* NiAl(110) (clean surface), surface Al atom (bonded to 6 Ni and 3 Al, and to Cl of the adsorbate; 0.1 Å above the adsorbate-free surface's top heavy atom; one of 4 alike) beside intact adsorbed SnCl4, coverage 1.08 × 10¹⁴ cm⁻²: r²SCAN ΔSCF on r²SCAN+rVV10 geometries (remark: its lab check passed, but had no case like this; partly dissociated, with a bond stretched by over 18%; its calibration, in a metal, may not carry over; at best metastable, as a reacted form is lower) Al 2p3/2 XPS peak position on a Fermi-referenced binding-energy scale calibrated with one measured line 72.75 eV
* 2H-WS2, S-site H: HSE06 (remark: this method missed its lab check) q_max (stable charge states) 1 e, lowest stable charge state -1 e
* MoClBr4⁻(g) → MoBr4(g) + Cl⁻(g): ωB97M-V//ωB97X-D3(BJ) (remark: not checked against measurements) dissociation energy D_0 2.52 eV
* B3-type AlN:Ge with cation-site occupancies of 18.8% Ge and 6.25% compensating vacancies, fully relaxed, single Al36Ge9N48 SQS: r²SCAN+rVV10 average Bader charge of Al 2.49 e, average Bader charge of Ge 2.06 e, average Bader charge of N -2.26 e
* an isolated pair of neutral Y and Hf atoms, lowest electronic state found, classical scattering by the repulsive part of the potential, by centre-of-mass energy: scalar-relativistic LDA (remark: not checked against measurements) σMT(E = 100 eV) 4.92 Å², σMT(E = 300 eV) 3.19 Å², σMT(E = 1000 eV) 1.82 Å², σMT(E = 3000 eV) 1.02 Å²
* bare Ru(0001) surface, N atom (in C2H6N; bonded to 2 C, and to 2 Ru of the surface) of the adsorbed product of the step SiMe3* → SiMe2* + Me* (earlier: SiMe3(NMe2) dissociates at its bond to NMe2), coverage 0.99 × 10¹⁴ cm⁻²: r²SCAN on r²SCAN+rVV10 geometries (remark: the product may have lower forms) ground-state QTAIM charge of N -1.09 e, QTAIM charge of N in the presence of the core hole, including the hole's charge -1.13 e, number of electrons gained by the adsorbate on core-hole formation from Bader analysis, which overestimates the charge transfer 0.72
* otherwise H-covered Ge(001)-2×1, with its top layer of Si, band of the bend of H bonded to two Si (mixed with the bend of SiH bonded to two Ge; the higher in wavenumber of 2 such; one mode per cell) at the reacting site after the step Cl* + H* → HCl(g) (with both atoms from the first of two neighbouring top atoms that aren't dimerised (SiH-Cl and SiH-H); each site atom also has an outer H), 2.6 nm² cell: r²SCAN+rVV10 (remark: not checked against measurements; this method's intensities are noisy on Si and Ge, and weak ones by twofold or more; the product may have lower forms) infrared intensity I⊥ (per cell, field perpendicular to the surface plane) 1.6 km/mol
* OSG network (SiCOH) of composition Si32C16O48H32 whose bridging units are 25% CH2, reaction Si-C + H2 → Si-H + H-C of one molecule with one Si-C bond, post-reaction structure, single representative site, starting from Si-C length 1.87 Å, attacked Si coordination 1 O + 3 C, leaving C coordination 2 H + 2 Si, angles at C of 109, 110 and 116 deg to the bond: r²SCAN+rVV10 (remark: the glass is a bond-switching model) distance between the attacked Si and the leaving C 3.67 angstrom, Si(attacked)–H(attacking, from the molecule) distance 1.46 angstrom, H···H distance (attacking atom of the molecule to transferred atom) 2.10 angstrom, C(leaving)–H(transferred) distance 1.09 angstrom
* gas-phase unimolecular decomposition of the SiO(OH)2 cation to the SiO(OH) cation and neutral OH: ωB97M-V//ωB97X-D3(BJ) (remark: not checked against measurements) dissociation energy D_0 4.15 eV
* acid dissociation [Ta(OH)4(H2O)2]⁺ ⇌ [TaO(OH)3(H2O)2] + H⁺ in water: ωB97M-V/SMD//B3LYP-D4 with 12 explicit outer waters plus a DLPNO-CCSD(T) correction found without them (remark: the same calculation in ωB97M-V/SMD missed its lab check; the method's mean absolute error on like measurements is 1.9 log units) dissociation constant (pKa, 25 °C) -0.5
* the gas-phase insertion BCl3 + SiH2 → BCl2SiH2Cl: ωB97M-V//ωB97X-D3(BJ) enthalpy of reaction at 298 K -218.6 kJ mol⁻¹, reaction Gibbs energy ΔrG at 100 °C and 1 bar -166.6 kJ mol⁻¹, reaction Gibbs energy ΔrG at 200 °C and 1 bar -152.0 kJ mol⁻¹, reaction Gibbs energy ΔrG at 300 °C and 1 bar -137.5 kJ mol⁻¹, reaction Gibbs energy ΔrG at 400 °C and 1 bar -123.0 kJ mol⁻¹
* hydrogenated amorphous silicon, with 10% H (modelled as H12Si108), reaction Si-Si + H2O → Si-OH + H-Si of one molecule with one Si-Si bond, mean over 3 typical bonds: r²SCAN+rVV10 (remark: barely checked against measurements; a learned potential made the glass; probably about 0.2 eV too low, to judge by coupled cluster on molecules; many such bonds gave no path; at some sites a higher saddle may lie on the way) activation energy relative to the molecule's lowest-energy state next to the bond 1.02 eV
* reaction Si(OH)3-OSiH3 + HO2⁻ (aq, Si-O cleavage, anion O-O bond kept, SiO2 cluster model), plus 3 explicit H2O, etchant conc. 1 M, proceeding associatively: ωB97M-V/SMD//B3LYP-D4 (remark: this method missed its lab check; the change with temperature is unreliable) Gibbs energy of activation at 80 °C taken as the largest increase from the reactants or any preceding minimum 67.7 kJ mol⁻¹, per-bond log10 TST rate (rate in s⁻¹) for 1 M etchant at T = 80 °C 2.9
* sinoite (Si2N2O), missing N atom paired with interstitial H, charge -1, spin 1/2, about C1 symmetry, nucleus: Si with 1 O at 1.63 Å and 3 N at 1.72 to 1.73 Å, 3.13 Å from the atom with the most spin: DD-PBE0 on HSE06 geometries (remark: this charge is never the stable one; the isotropic part lacks core polarization) Fermi-contact hyperfine coupling a for silicon-29 -46.3 MHz, ²⁹Si anisotropic hyperfine parameter b (with A∥ = a + 2b) -2.89 MHz
* AlClI* → AlI* + Cl* on the Al-terminated θ-CuAl2(001) surface: optB88-vdW//rev-vdW-DF2 (remark: the same calculation in rev-vdW-DF2 missed its lab check) activation energy from the adsorbed reactant 0.41 eV
* ZnO(0001) (wurtzite, hydroxylated, 5.6 bridging OH/nm²), surface O atom (bonded to H and Zn, and to Al of the adsorbate; donating an H bond to O; 0.6 Å above the adsorbate-free surface's top heavy atom; one of 2 alike) beside reacted AlMe2Cl (split into C2H6Al (on O) and Cl (on Zn)), coverage 0.92 × 10¹⁴ cm⁻²: r²SCAN ΔSCF on r²SCAN+rVV10 geometries (remark: its lab check passed, but had no case like this; the slab has an unscreened polarization field; the slab's own field lowers the top's lines by roughly 0.2 eV against the substrate's; other products may be lower) O 1s core-level binding energy (CLBE, from the surface's pre-adsorption vacuum level, aligned to one measured peak) 534.56 eV, O 1s core-level shift with respect to the substrate line 1.28 eV, O 1s initial-state shift vs. the substrate line -0.11 eV